S vacancy in the near-interface region of amorphous HfO2 on a single MoS2 layer, 1.5 Å into the monolayer MoS2 from interface 1, at a site bonded to 3 Mo by r2SCAN+rVV10 (remark: one site in one model; one charge is only metastable; a nearby site is lower; a lower state of another sort isn't counted; a broken-symmetry spin state; the same calculation in HSE06 missed its lab check) => (-1/-2) charge transition level above the VBM of monolayer MoS2 1.82 eV